Relaxed structures from a DFT study of these cases:
- a 2-atom Ru cluster on α-cristobalite SiO2(101) with 2.4 OSiMe3 and 2.4 OH per nm²
- a single Ru adatom on α-cristobalite SiO2(101) with 2.4 OSiMe3 and 2.4 OH per nm²
- a 3-atom Ru cluster on α-cristobalite SiO2(101) with 2.4 OSiMe3 and 2.4 OH per nm²
- a 4-atom Ru cluster on α-cristobalite SiO2(101) with 2.4 OSiMe3 and 2.4 OH per nm²
- a 5-atom Ru cluster on α-cristobalite SiO2(101) with 2.4 OSiMe3 and 2.4 OH per nm²
- a 6-atom Ru cluster on α-cristobalite SiO2(101) with 2.4 OSiMe3 and 2.4 OH per nm²

They can include metastable forms and reference structures, such as a clean host or a free molecule. Learned potentials proposed many of the starting structures, and made any amorphous part.

A slab (C12H48O64Ru2Si36, net moment 4 μB), relaxed in PBEsol with the first 40 atoms held:
162
Lattice="12.8567 0 0 -2.0524 12.6918 0 0 0 30.6" pbc="T T F"
H 7.08 2.814 2
H 3.353 5.987 2
H -0.375 9.16 2
H 8.755 12.333 2
H 1.73 0.184 2.474
H 10.859 3.357 2.474
H 7.132 6.53 2.474
H 3.405 9.703 2.474
O 5.86 1.102 3.332
O 2.133 4.275 3.332
O 11.262 7.448 3.332
O 7.535 10.621 3.332
Si 6.589 2.542 3.355
Si 2.862 5.715 3.355
Si -0.866 8.888 3.355
Si 8.264 12.061 3.355
Si 2.254 0.294 3.843
O 9.266 0.518 3.774
Si 11.383 3.467 3.843
O 5.539 3.691 3.774
Si 7.656 6.64 3.843
O 1.812 6.864 3.774
Si 3.929 9.813 3.843
O 10.942 10.037 3.774
O 0 2.816 3.898
O 9.129 5.989 3.898
O 5.402 9.162 3.898
O 1.675 12.335 3.898
Si 5.232 0.017 4.345
O 2.383 1.84 4.29
Si 1.505 3.19 4.345
O 11.512 5.013 4.29
Si 10.634 6.363 4.345
O 7.785 8.186 4.29
Si 6.907 9.536 4.345
O 4.058 11.358 4.29
O 7.806 2.577 4.414
O 4.078 5.75 4.414
O 0.351 8.923 4.414
O 9.48 12.096 4.414
Si 9.107 1.72 4.852
O 10.418 2.672 4.882
Si 5.379 4.892 4.857
O 6.688 5.846 4.881
Si 1.651 8.067 4.851
O 2.962 9.018 4.883
Si 10.78 11.235 4.861
O -0.768 12.191 4.884
O 10.682 6.99 5.845
O 6.947 10.165 5.848
O 5.257 0.611 5.86
O 1.534 3.791 5.864
O 8.901 1.122 6.34
O 5.168 4.302 6.349
O 1.415 7.492 6.344
O 10.572 10.641 6.358
O 5.885 8.219 7.235
O 0.525 1.876 7.348
O 9.652 5.041 7.26
Si 10.277 6.534 7.349
Si 6.52 9.706 7.345
O 2.112 11.408 7.321
Si 4.844 0.194 7.375
Si 1.157 3.373 7.387
O 3.642 6.922 7.649
O 11.114 0.59 7.721
O 7.388 3.783 7.708
Si 9.599 1.165 7.801
Si 5.875 4.344 7.81
Si 2.142 7.505 7.791
O -0.115 10.046 7.783
Si -1.626 10.63 7.841
O 9.15 7.537 7.943
O 3.754 1.236 7.958
O 0.029 4.358 8.011
O 5.399 10.704 7.963
O 6.142 0.237 8.34
Si 12.576 0.886 8.339
Si 8.869 4.072 8.306
O 11.565 6.595 8.327
Si 5.106 7.241 8.274
Si 1.372 10.388 8.335
O 9.667 2.664 8.411
O 2.445 3.451 8.363
O 5.931 5.854 8.413
O 2.215 9.007 8.429
O 7.783 9.746 8.354
O -1.522 12.16 8.43
O 8.754 0.209 8.785
O 5.042 3.405 8.821
O 1.31 6.564 8.798
O 10.345 9.732 8.843
Si 3.674 2.54 8.927
Si -0.065 5.708 8.916
Si 8.994 8.829 8.923
Si 5.33 12.04 8.894
O 8.856 4.683 9.812
O 5.015 7.873 9.77
O 1.315 11.144 9.799
O 12.56 1.363 9.9
H 4.741 8.803 9.854
H 8.434 5.547 9.957
H 12.419 2.293 10.147
H -0.156 8.363 10.323
O 8.704 8.328 10.416
O 5.139 11.626 10.44
O 3.453 2.104 10.458
O -0.265 5.341 10.476
H 7.768 2.034 10.733
H 1.286 10.697 10.696
Ru -0.535 12.075 10.719
H 11.069 8.055 10.944
H 6.031 1.733 11.012
H 3.988 5.104 11.147
C -0.723 8.05 11.217
C 7.036 1.623 11.447
H 2.308 6.877 11.44
H 9.894 0.061 11.493
H 0.998 3.662 11.564
H 6.378 9.863 11.625
H 5.38 4.132 11.688
Si -0.107 6.398 11.792
Si 5.394 12.539 11.842
C 4.333 4.395 11.915
H 7.162 5.946 11.877
Si 3.327 2.822 11.972
H 5.737 8.241 11.976
Si 8.202 8.197 12.008
H -0.565 8.847 11.971
H 8.924 5.781 12.128
C 6.523 8.963 12.24
H 1.059 2.019 12.304
C 1.509 3.031 12.309
C 1.674 6.592 12.294
C 7.192 12.472 12.337
H 7.091 2.247 12.354
C 8.038 6.378 12.391
H 2.094 5.684 12.748
H 9.784 10 12.729
Ru -0.239 11.486 12.716
H 7.514 11.487 12.705
H 3.233 11.768 12.809
H 4.319 4.919 12.886
H 10.698 5.619 12.995
H 1.736 7.405 13.038
H 9.422 0.51 13.144
C 9.454 9.018 13.116
C 4.29 11.768 13.126
H 5.085 1.539 13.224
C 11.778 5.658 13.197
H 10.356 8.402 13.247
H 3.484 0.73 13.268
C 4.002 1.711 13.298
H 1.338 3.465 13.309
H 6.395 9.247 13.298
H 4.592 10.723 13.3
H -0.734 4.632 13.402
H 7.864 6.252 13.473
H -0.926 6.253 14.113
H 9.009 9.178 14.113
H 4.353 12.303 14.087
H 3.79 2.17 14.28

A slab (C12H48O64Ru2Si36, net moment 4 μB), relaxed in rev-vdW-DF2 with the first 40 atoms held:
162
Lattice="12.8567 0 0 -2.0524 12.6918 0 0 0 30.6" pbc="T T F"
H 7.08 2.814 2
H 3.353 5.987 2
H -0.375 9.16 2
H 8.755 12.333 2
H 1.73 0.184 2.474
H 10.859 3.357 2.474
H 7.132 6.53 2.474
H 3.405 9.703 2.474
O 5.86 1.102 3.332
O 2.133 4.275 3.332
O 11.262 7.448 3.332
O 7.535 10.621 3.332
Si 6.589 2.542 3.355
Si 2.862 5.715 3.355
Si -0.866 8.888 3.355
Si 8.264 12.061 3.355
Si 2.254 0.294 3.843
O 9.266 0.518 3.774
Si 11.383 3.467 3.843
O 5.539 3.691 3.774
Si 7.656 6.64 3.843
O 1.812 6.864 3.774
Si 3.929 9.813 3.843
O 10.942 10.037 3.774
O 0 2.816 3.898
O 9.129 5.989 3.898
O 5.402 9.162 3.898
O 1.675 12.335 3.898
Si 5.232 0.017 4.345
O 2.383 1.84 4.29
Si 1.505 3.19 4.345
O 11.512 5.013 4.29
Si 10.634 6.363 4.345
O 7.785 8.186 4.29
Si 6.907 9.536 4.345
O 4.058 11.358 4.29
O 7.806 2.577 4.414
O 4.078 5.75 4.414
O 0.351 8.923 4.414
O 9.48 12.096 4.414
Si 9.105 1.718 4.854
O 10.419 2.671 4.892
Si 5.378 4.888 4.863
O 6.689 5.847 4.891
Si 1.649 8.063 4.858
O 2.963 9.018 4.894
Si 10.779 11.233 4.872
O -0.764 12.189 4.893
O 10.675 7.009 5.841
O 5.252 0.629 5.855
O 1.541 3.801 5.862
O 6.927 10.171 5.851
O 8.883 1.102 6.334
O 5.171 4.273 6.348
O 1.418 7.464 6.347
O 10.577 10.642 6.377
O 9.619 5.046 7.22
O 5.858 8.219 7.245
O 0.531 1.848 7.315
Si 10.248 6.543 7.34
Si 6.487 9.715 7.349
O 2.113 11.399 7.299
Si 4.824 0.202 7.365
Si 1.142 3.357 7.377
O 11.121 0.538 7.676
O 7.396 3.714 7.724
O 3.644 6.862 7.681
Si 9.615 1.137 7.781
Si 5.886 4.301 7.81
Si 2.145 7.465 7.798
O -0.117 10.042 7.822
O 3.707 1.22 7.95
O 9.118 7.547 7.938
Si -1.633 10.636 7.871
O -0.007 4.34 7.981
O 5.358 10.712 7.969
O 6.119 0.263 8.339
Si 12.571 0.875 8.331
Si 8.889 4.045 8.281
O 11.535 6.587 8.325
Si 5.12 7.201 8.282
Si 1.393 10.366 8.32
O 9.725 2.652 8.369
O 2.418 3.451 8.377
O 5.974 5.824 8.393
O 2.239 8.983 8.412
O 7.754 9.769 8.358
O -1.52 12.155 8.488
O 8.749 0.208 8.778
O 5.028 3.378 8.818
O 1.285 6.544 8.806
Si 3.646 2.525 8.928
Si -0.096 5.684 8.903
Si 8.96 8.838 8.928
O 10.325 9.729 8.863
Si 5.307 12.061 8.892
O 12.481 1.463 9.85
O 8.909 4.664 9.79
O 5.051 7.809 9.794
O 1.355 11.092 9.814
H 4.731 8.719 9.911
H 12.152 2.366 10.003
H 8.423 5.489 9.954
H -0.302 8.331 10.345
O 8.635 8.332 10.416
O 3.433 2.082 10.463
O -0.308 5.296 10.458
O 5.107 11.695 10.453
H 7.847 2.129 10.629
H 1.662 10.619 10.62
H 6.113 1.862 10.933
H 3.693 5.18 10.919
H 10.912 7.951 10.886
Ru -0.433 11.939 10.975
C -0.898 7.984 11.205
H 9.943 0.117 11.336
C 7.119 1.748 11.361
H 5.192 4.36 11.418
H 0.893 3.562 11.533
H 6.275 9.861 11.456
H 6.892 6 11.571
H 2.146 6.919 11.6
C 4.146 4.552 11.702
Si -0.268 6.339 11.796
Si 5.452 12.662 11.808
Si 3.274 2.907 11.93
Si 8.04 8.16 11.977
H -0.802 8.764 11.978
H 8.56 5.686 12.142
H 7.191 2.397 12.248
H 5.58 8.387 12.165
C 6.43 9.081 12.211
C 7.278 12.564 12.218
C 1.45 3.006 12.3
C 7.688 6.344 12.252
H 1.05 1.979 12.35
C 1.473 6.618 12.418
H 4.154 5.134 12.636
H 7.597 11.583 12.592
H 10.511 5.359 12.755
H 1.909 5.748 12.921
H 9.682 9.807 12.894
H 3.306 12.004 12.866
H 9.569 0.617 12.996
Ru -0.052 11.39 12.973
C 11.54 5.52 13.106
H 1.442 7.45 13.141
C 9.304 8.814 13.189
H 6.424 9.563 13.2
C 4.366 11.987 13.166
H 5.173 1.921 13.25
C 4.081 1.972 13.326
H 1.273 3.481 13.277
H 7.304 6.209 13.277
H 10.171 8.15 13.299
H 3.679 0.948 13.393
H 11.957 4.539 13.376
H 4.631 10.945 13.395
H 11.499 6.133 14.02
H 4.462 12.574 14.092
H 8.831 8.915 14.178
H 3.831 2.489 14.268

A slab (C12H48O64Ru3Si36, net moment 8 μB), relaxed in r2SCAN+rVV10 with the first 40 atoms held:
163
Lattice="12.8567 0 0 -2.0524 12.6918 0 0 0 30.6" pbc="T T F"
H 7.08 2.814 2
H 3.353 5.987 2
H -0.375 9.16 2
H 8.755 12.333 2
H 1.73 0.184 2.474
H 10.859 3.357 2.474
H 7.132 6.53 2.474
H 3.405 9.703 2.474
O 5.86 1.102 3.332
O 2.133 4.275 3.332
O 11.262 7.448 3.332
O 7.535 10.621 3.332
Si 6.589 2.542 3.355
Si 2.862 5.715 3.355
Si -0.866 8.888 3.355
Si 8.264 12.061 3.355
Si 2.254 0.294 3.843
O 9.266 0.518 3.774
Si 11.383 3.467 3.843
O 5.539 3.691 3.774
Si 7.656 6.64 3.843
O 1.812 6.864 3.774
Si 3.929 9.813 3.843
O 10.942 10.037 3.774
O 0 2.816 3.898
O 9.129 5.989 3.898
O 5.402 9.162 3.898
O 1.675 12.335 3.898
Si 5.232 0.017 4.345
O 2.383 1.84 4.29
Si 1.505 3.19 4.345
O 11.512 5.013 4.29
Si 10.634 6.363 4.345
O 7.785 8.186 4.29
Si 6.907 9.536 4.345
O 4.058 11.358 4.29
O 7.806 2.577 4.414
O 4.078 5.75 4.414
O 0.351 8.923 4.414
O 9.48 12.096 4.414
Si 9.105 1.722 4.84
Si 5.376 4.894 4.84
Si 1.647 8.067 4.835
O 10.411 2.672 4.866
O 6.682 5.845 4.866
O 2.956 9.014 4.866
Si 10.78 11.232 4.855
O -0.778 12.196 4.867
O 5.25 0.624 5.848
O 1.529 3.811 5.85
O 10.664 6.995 5.835
O 6.943 10.175 5.832
O 8.916 1.128 6.325
O 5.173 4.291 6.319
O 1.409 7.452 6.301
O 10.625 10.613 6.342
O 5.939 8.185 7.185
O 0.573 1.875 7.302
O 9.729 5.021 7.264
Si 10.322 6.523 7.341
Si 6.541 9.678 7.314
O 2.16 11.375 7.261
Si 4.864 0.158 7.352
Si 1.201 3.366 7.37
O 3.682 6.888 7.517
O 7.432 3.801 7.609
O 11.143 0.634 7.688
Si 2.193 7.481 7.709
Si 9.615 1.149 7.777
Si 5.913 4.318 7.753
O -0.065 10.057 7.827
Si -1.574 10.625 7.825
O 3.786 1.172 7.996
O 9.206 7.493 7.995
O 5.422 10.651 7.954
O 0.092 4.322 8.065
O 11.651 6.587 8.248
Si 5.122 7.202 8.18
O 6.189 0.204 8.276
Si 12.626 0.865 8.262
O 2.518 3.423 8.296
Si 8.889 4.058 8.26
O 2.292 8.982 8.292
O 7.828 9.721 8.275
Si 1.45 10.372 8.326
O 9.647 2.639 8.406
O 5.943 5.823 8.36
O -1.516 12.152 8.368
O 8.793 0.15 8.727
O 5.115 3.338 8.742
O 1.391 6.537 8.732
O 10.376 9.723 8.804
Si 5.359 12.006 8.841
Si 3.728 2.518 8.886
Si 0.004 5.723 8.881
Si 9.028 8.837 8.889
O 4.973 7.852 9.657
H 4.544 8.711 9.73
O -0.228 1.417 9.815
O 8.815 4.684 9.754
O 1.574 10.976 9.807
H 8.421 5.556 9.852
H 12.322 2.308 10.016
H -0.243 8.495 10.12
O 3.51 2.193 10.445
O 8.676 8.411 10.391
H 0.823 11.323 10.353
O 5.16 11.625 10.388
O -0.222 5.468 10.455
H 6.233 1.907 10.684
H 8 1.892 10.699
H 3.946 5.292 10.691
H 11.064 8.158 10.875
C -0.72 8.196 11.056
H 5.4 4.443 11.217
H 2.348 7.157 11.219
C 7.108 1.651 11.285
Ru 0.939 0.078 11.369
H 1.065 3.851 11.441
C 4.374 4.694 11.499
H 6.174 9.723 11.573
Si -0.028 6.599 11.685
Si 3.424 3.123 11.829
H -0.511 9.008 11.771
Si 5.104 12.546 11.775
H 7.314 5.891 11.86
H 5.667 8.061 11.864
Si 8.12 8.217 11.936
H 9.069 5.901 12.037
H 2.721 12.199 11.957
C 1.759 6.906 12.103
H 7.124 2.307 12.159
C 1.629 3.359 12.232
C 6.381 8.828 12.159
H 7.536 12.386 12.167
C 8.152 6.403 12.342
H 1.193 2.365 12.42
H 4.416 5.328 12.388
H 2.237 6.069 12.608
C 3.558 11.934 12.629
H 3.596 10.845 12.71
H 1.792 7.769 12.776
H 9.195 10.257 12.75
Ru -1.531 10.92 12.829
Ru 0.617 11.916 12.764
C 6.642 12.282 12.791
H 10.863 5.834 13.001
H 10.278 8.82 13.024
C 9.245 9.197 13.065
H 5.215 1.972 13.16
H 1.507 3.935 13.152
C -0.927 5.958 13.18
H 6.214 9.063 13.214
C 4.179 2.273 13.3
H 6.681 11.31 13.28
H 8.034 6.259 13.419
H -0.53 4.991 13.494
H 8.754 0.357 13.568
H 3.586 1.393 13.586
H 3.399 12.365 13.618
H -0.806 6.656 14.014
H 4.142 2.97 14.143
H 8.909 9.145 14.103

A slab (C12H48O64Ru3Si36, net moment 8 μB), relaxed in r2SCAN+rVV10 with the first 40 atoms held:
163
Lattice="12.8567 0 0 -2.0524 12.6918 0 0 0 30.6" pbc="T T F"
H 7.08 2.814 2
H 3.353 5.987 2
H -0.375 9.16 2
H 8.755 12.333 2
H 1.73 0.184 2.474
H 10.859 3.357 2.474
H 7.132 6.53 2.474
H 3.405 9.703 2.474
O 5.86 1.102 3.332
O 2.133 4.275 3.332
O 11.262 7.448 3.332
O 7.535 10.621 3.332
Si 6.589 2.542 3.355
Si 2.862 5.715 3.355
Si -0.866 8.888 3.355
Si 8.264 12.061 3.355
Si 2.254 0.294 3.843
O 9.266 0.518 3.774
Si 11.383 3.467 3.843
O 5.539 3.691 3.774
Si 7.656 6.64 3.843
O 1.812 6.864 3.774
Si 3.929 9.813 3.843
O 10.942 10.037 3.774
O 0 2.816 3.898
O 9.129 5.989 3.898
O 5.402 9.162 3.898
O 1.675 12.335 3.898
Si 5.232 0.017 4.345
O 2.383 1.84 4.29
Si 1.505 3.19 4.345
O 11.512 5.013 4.29
Si 10.634 6.363 4.345
O 7.785 8.186 4.29
Si 6.907 9.536 4.345
O 4.058 11.358 4.29
O 7.806 2.577 4.414
O 4.078 5.75 4.414
O 0.351 8.923 4.414
O 9.48 12.096 4.414
Si 9.103 1.722 4.838
Si 5.376 4.893 4.845
Si 1.648 8.069 4.837
O 10.412 2.671 4.868
O 6.683 5.845 4.867
O 2.957 9.015 4.867
Si 10.781 11.232 4.855
O -0.778 12.197 4.868
O 5.252 0.616 5.849
O 1.52 3.821 5.843
O 10.673 7.003 5.831
O 6.958 10.166 5.837
O 8.885 1.125 6.317
O 5.177 4.295 6.328
O 1.417 7.465 6.309
O 10.621 10.615 6.342
O 9.673 5.045 7.233
O 5.895 8.218 7.208
O 0.537 1.895 7.296
Si 10.284 6.54 7.327
Si 6.522 9.703 7.322
O 2.138 11.404 7.314
Si 4.849 0.185 7.36
Si 1.163 3.387 7.358
O 11.111 0.611 7.647
O 3.66 6.902 7.59
O 7.405 3.783 7.669
Si 2.169 7.503 7.734
Si 9.596 1.158 7.762
Si 5.895 4.336 7.775
Si -1.593 10.639 7.831
O 9.165 7.527 7.946
O -0.085 10.077 7.859
O 5.408 10.707 7.917
O 3.77 1.23 7.952
O 0.044 4.348 8.027
Si 12.582 0.875 8.238
Si 5.114 7.222 8.217
O 6.161 0.243 8.302
O 2.468 3.458 8.298
Si 8.885 4.064 8.254
O 11.586 6.595 8.275
O 2.262 9.001 8.326
O 7.782 9.733 8.325
O 9.671 2.656 8.367
O 5.951 5.848 8.361
Si 1.425 10.396 8.372
O -1.544 12.172 8.368
O 8.765 0.199 8.744
O 1.336 6.561 8.735
O 5.059 3.402 8.78
O 10.35 9.737 8.805
Si 5.338 12.037 8.841
Si 3.685 2.553 8.872
Si -0.041 5.731 8.87
Si 9.008 8.843 8.885
O 5.013 7.846 9.711
O 12.529 1.431 9.788
O 8.874 4.679 9.753
H 4.575 8.696 9.823
H 8.46 5.537 9.889
O 1.536 10.991 9.859
H 12.222 2.322 9.988
H -0.115 8.482 10.122
O 3.429 2.175 10.409
O -0.247 5.442 10.443
O 8.72 8.363 10.386
H 0.796 11.296 10.431
O 5.153 11.617 10.379
H 7.667 2.016 10.7
H 5.954 1.667 10.941
H 11.173 8.247 10.874
H 4.117 5.164 11.051
C -0.611 8.201 11.053
H 2.382 6.993 11.22
Ru -1.434 12.648 11.339
C 6.942 1.582 11.396
H 9.831 0.103 11.498
H 1.106 3.876 11.509
H 5.475 4.15 11.541
H 6.3 9.757 11.471
H 7.148 5.901 11.632
Si -0.014 6.56 11.676
C 4.456 4.445 11.801
H -0.334 8.985 11.782
Si 5.34 12.507 11.781
Si 3.372 2.932 11.886
Si 8.132 8.14 11.915
H 5.671 8.213 12.035
H 8.853 5.729 12.078
C 1.783 6.78 12.108
C 7.953 6.32 12.244
C 6.474 8.937 12.168
H 6.96 2.198 12.299
C 1.599 3.291 12.287
C 7.124 12.476 12.316
H 1.069 2.334 12.4
H 2.222 5.926 12.619
H 3.222 11.534 12.579
H 7.46 11.492 12.642
H 4.315 0.793 12.705
H 4.489 4.963 12.763
H 1.865 7.647 12.77
Ru -1.464 10.726 12.753
H 10.81 5.896 12.928
H 9.329 10.021 12.915
Ru 0.308 12.28 12.919
H 10.35 8.522 13.015
C 4.213 11.694 13.018
H 9.337 0.477 13.147
C 11.878 5.949 13.142
C 9.336 8.929 13.108
C 4.04 1.747 13.179
H 1.508 3.826 13.235
H 6.414 9.336 13.183
H 7.651 6.18 13.287
H 4.598 10.712 13.298
H -0.651 4.949 13.432
H 4.951 2.104 13.665
H 4.093 12.282 13.931
H 3.303 1.57 13.976
H -0.838 6.609 14.001
H 9.015 8.79 14.142

A slab (C12H48O64Ru3Si36, net moment 8 μB), relaxed in r2SCAN+rVV10 with the first 40 atoms held:
163
Lattice="12.8567 0 0 -2.0524 12.6918 0 0 0 30.6" pbc="T T F"
H 7.08 2.814 2
H 3.353 5.987 2
H -0.375 9.16 2
H 8.755 12.333 2
H 1.73 0.184 2.474
H 10.859 3.357 2.474
H 7.132 6.53 2.474
H 3.405 9.703 2.474
O 5.86 1.102 3.332
O 2.133 4.275 3.332
O 11.262 7.448 3.332
O 7.535 10.621 3.332
Si 6.589 2.542 3.355
Si 2.862 5.715 3.355
Si -0.866 8.888 3.355
Si 8.264 12.061 3.355
Si 2.254 0.294 3.843
O 9.266 0.518 3.774
Si 11.383 3.467 3.843
O 5.539 3.691 3.774
Si 7.656 6.64 3.843
O 1.812 6.864 3.774
Si 3.929 9.813 3.843
O 10.942 10.037 3.774
O 0 2.816 3.898
O 9.129 5.989 3.898
O 5.402 9.162 3.898
O 1.675 12.335 3.898
Si 5.232 0.017 4.345
O 2.383 1.84 4.29
Si 1.505 3.19 4.345
O 11.512 5.013 4.29
Si 10.634 6.363 4.345
O 7.785 8.186 4.29
Si 6.907 9.536 4.345
O 4.058 11.358 4.29
O 7.806 2.577 4.414
O 4.078 5.75 4.414
O 0.351 8.923 4.414
O 9.48 12.096 4.414
Si 9.104 1.722 4.837
Si 5.376 4.893 4.845
Si 1.649 8.068 4.838
O 10.412 2.671 4.869
O 6.683 5.845 4.867
O 2.957 9.016 4.867
Si 10.781 11.232 4.855
O -0.778 12.197 4.868
O 5.251 0.617 5.848
O 1.523 3.822 5.841
O 10.671 7.005 5.83
O 6.954 10.165 5.838
O 8.883 1.124 6.315
O 5.179 4.295 6.329
O 1.423 7.465 6.311
O 10.619 10.615 6.341
O 9.65 5.059 7.228
O 5.876 8.233 7.218
O 0.522 1.905 7.295
Si 10.269 6.551 7.325
Si 6.512 9.714 7.325
O 2.127 11.417 7.322
Si 4.841 0.197 7.359
Si 1.153 3.396 7.354
O 11.106 0.605 7.648
O 3.652 6.901 7.619
O 7.397 3.775 7.687
Si 2.162 7.511 7.743
Si 9.595 1.164 7.759
Si 5.889 4.34 7.78
Si -1.598 10.644 7.831
O 3.763 1.25 7.937
O 9.153 7.546 7.936
O -0.091 10.076 7.862
O 5.403 10.729 7.915
O 0.032 4.367 8.003
Si 12.576 0.878 8.236
Si 5.112 7.227 8.23
O 6.149 0.259 8.306
O 2.449 3.468 8.304
Si 8.883 4.067 8.254
O 11.565 6.603 8.282
O 2.259 9.012 8.327
O 7.769 9.744 8.332
O 9.682 2.667 8.351
O 5.957 5.855 8.356
Si 1.417 10.404 8.377
O -1.542 12.179 8.36
O 8.755 0.221 8.748
O 1.315 6.58 8.743
O 5.04 3.421 8.788
O 10.341 9.749 8.806
Si 5.329 12.056 8.842
Si 3.671 2.564 8.87
Si -0.057 5.739 8.864
Si 8.999 8.854 8.884
O 5.029 7.839 9.731
O 12.521 1.433 9.786
O 8.886 4.675 9.756
H 8.437 5.512 9.909
H 4.595 8.689 9.855
O 1.519 10.998 9.864
H 12.208 2.322 9.988
H -0.097 8.471 10.165
O 3.413 2.167 10.402
O -0.263 5.422 10.431
O 8.72 8.371 10.387
H 0.774 11.288 10.435
O 5.146 11.64 10.381
H 7.624 2.05 10.681
H 11.165 8.243 10.868
H 5.924 1.673 10.966
H 4.084 5.143 11.106
C -0.625 8.177 11.075
H 2.342 6.957 11.284
Ru -1.501 12.625 11.345
H 9.824 0.228 11.445
C 6.925 1.605 11.396
H 6.311 9.793 11.423
H 1.071 3.835 11.504
H 7.034 5.945 11.509
H 5.439 4.125 11.598
Si -0.058 6.519 11.685
C 4.415 4.413 11.849
H -0.352 8.941 11.828
Si 5.356 12.538 11.775
Si 3.336 2.895 11.891
Si 8.096 8.132 11.9
H 8.7 5.684 12.064
H 5.644 8.306 12.089
C 7.818 6.315 12.177
C 1.729 6.727 12.158
C 6.478 9.005 12.156
H 6.955 2.224 12.297
C 1.557 3.243 12.28
C 7.155 12.537 12.263
H 1.029 2.284 12.379
H 7.535 11.55 12.525
H 3.27 11.544 12.624
H 4.214 0.72 12.671
H 2.16 5.864 12.66
Ru -1.513 10.672 12.714
H 4.434 4.914 12.82
H 10.731 5.822 12.848
H 1.801 7.583 12.838
Ru 0.229 12.253 12.936
H 10.327 8.427 13.015
H 9.308 9.928 13.039
C 4.264 11.728 13.045
H 9.369 0.498 13.125
C 11.789 5.882 13.108
C 9.314 8.823 13.138
H 6.464 9.46 13.149
C 3.992 1.682 13.163
H 1.456 3.768 13.233
H 7.441 6.176 13.195
H 4.667 10.759 13.343
H -0.741 4.88 13.393
H 4.932 1.995 13.625
H 4.146 12.335 13.945
H 3.271 1.53 13.979
H -0.97 6.528 13.984
H 8.997 8.607 14.161

A slab (C12H48O64Ru3Si36, net moment 6 μB), relaxed in r2SCAN+rVV10 with the first 40 atoms held:
163
Lattice="12.8567 0 0 -2.0524 12.6918 0 0 0 30.6" pbc="T T F"
H 7.08 2.814 2
H 3.353 5.987 2
H -0.375 9.16 2
H 8.755 12.333 2
H 1.73 0.184 2.474
H 10.859 3.357 2.474
H 7.132 6.53 2.474
H 3.405 9.703 2.474
O 5.86 1.102 3.332
O 2.133 4.275 3.332
O 11.262 7.448 3.332
O 7.535 10.621 3.332
Si 6.589 2.542 3.355
Si 2.862 5.715 3.355
Si -0.866 8.888 3.355
Si 8.264 12.061 3.355
Si 2.254 0.294 3.843
O 9.266 0.518 3.774
Si 11.383 3.467 3.843
O 5.539 3.691 3.774
Si 7.656 6.64 3.843
O 1.812 6.864 3.774
Si 3.929 9.813 3.843
O 10.942 10.037 3.774
O 0 2.816 3.898
O 9.129 5.989 3.898
O 5.402 9.162 3.898
O 1.675 12.335 3.898
Si 5.232 0.017 4.345
O 2.383 1.84 4.29
Si 1.505 3.19 4.345
O 11.512 5.013 4.29
Si 10.634 6.363 4.345
O 7.785 8.186 4.29
Si 6.907 9.536 4.345
O 4.058 11.358 4.29
O 7.806 2.577 4.414
O 4.078 5.75 4.414
O 0.351 8.923 4.414
O 9.48 12.096 4.414
Si 9.104 1.724 4.831
Si 5.377 4.893 4.848
Si 1.648 8.068 4.84
O 10.411 2.672 4.867
O 6.681 5.847 4.865
O 2.957 9.014 4.866
Si 10.778 11.229 4.857
O -0.779 12.192 4.869
O 5.246 0.635 5.838
O 1.572 3.833 5.828
O 10.667 7.008 5.828
O 6.917 10.17 5.839
O 8.881 1.126 6.306
O 5.196 4.304 6.339
O 1.423 7.476 6.32
O 10.608 10.595 6.343
O 0.416 1.972 7.224
O 9.519 5.155 7.245
Si 4.795 0.239 7.342
Si 1.107 3.431 7.316
Si 10.216 6.611 7.325
O 5.832 8.301 7.299
Si 6.473 9.784 7.343
O 2.089 11.454 7.291
O 11.072 0.594 7.69
O 3.614 6.925 7.687
Si 9.581 1.211 7.752
O 7.345 3.778 7.82
Si 5.841 4.367 7.82
Si 2.125 7.547 7.77
Si -1.593 10.696 7.825
O 3.711 1.308 7.877
O -0.005 4.468 7.851
O 9.155 7.69 7.89
O -0.108 10.078 7.88
O 5.385 10.819 7.935
Si 12.559 0.916 8.204
O -1.503 12.251 8.245
O 6.084 0.319 8.308
O 9.717 2.736 8.274
Si 8.858 4.106 8.286
O 11.493 6.631 8.309
Si 5.075 7.265 8.287
O 2.245 9.057 8.327
O 7.758 9.858 8.319
O 2.338 3.465 8.351
O 5.926 5.893 8.368
Si 1.403 10.449 8.368
O 8.693 0.338 8.755
O 4.931 3.482 8.805
Si -0.106 5.755 8.822
O 1.234 6.657 8.777
Si 3.592 2.574 8.873
Si 8.964 8.953 8.883
O 10.331 9.858 8.875
Si 5.283 12.152 8.855
O 12.566 1.486 9.751
O 8.963 4.674 9.8
O 5.003 7.849 9.801
O 1.51 11.12 9.821
H 12.187 2.353 9.943
H 4.542 8.682 9.945
H 8.326 5.334 10.092
O -0.301 5.265 10.344
O 3.346 2.111 10.388
H -0.472 8.241 10.362
O 8.674 8.461 10.375
H 0.747 11.188 10.442
O 5.111 11.796 10.41
H 7.524 2.232 10.49
H 10.742 7.647 10.733
H 6.688 6.163 10.906
H 5.879 1.818 10.977
H 3.673 5.134 11.09
C -1.124 7.825 11.141
H 6.259 9.905 11.18
Ru -1.558 10.329 11.187
H 9.809 0.811 11.259
C 6.921 1.811 11.299
Ru 0.571 0.079 11.416
H 0.839 3.526 11.464
H 5.14 4.278 11.565
H 1.931 7.04 11.629
Si 7.502 0.09 11.723
Si -0.386 6.216 11.716
C 4.094 4.448 11.829
C 7.256 6.399 11.81
Si 7.901 8.148 11.819
Si 3.195 2.817 11.889
C 9.344 0.174 12.016
H 8.035 5.652 11.979
H -1.148 8.522 12.024
H 7.798 11.9 11.979
C 6.511 9.346 12.08
H 7.021 2.483 12.156
C 1.384 3.026 12.265
C 1.294 6.607 12.403
H 5.608 8.829 12.412
H 0.926 2.042 12.48
H 10.38 5.175 12.483
H 6.548 6.296 12.636
H 4.073 4.952 12.799
H 1.81 5.749 12.827
H 6.787 10.067 12.85
C 11.381 5.294 12.903
H 3.465 11.914 12.881
H 9.557 0.618 12.993
H 3.576 0.677 13.008
Ru -0.66 11.405 13
H 11.781 4.294 13.084
C 3.907 1.705 13.191
H 4.994 1.722 13.233
H 1.254 3.605 13.183
H 1.181 7.36 13.19
H 9.866 7.556 13.243
C 9.102 8.333 13.223
H 9.61 9.306 13.203
C 4.511 12.062 13.157
H 4.917 11.097 13.458
H 11.296 5.8 13.867
H 6.592 0.033 14.024
H 3.523 2.001 14.171
H 8.54 8.271 14.16
